DFT results

When Hg2Sb3Cl [C2/c, monoclinic] is calculated with r2SCAN+rVV10, the V/N is 30.6 Å3/atom. When alpha-Bi2Ti4O11 is calculated with r²SCAN, the r2SCAN-calculated ε_inf is 5.92.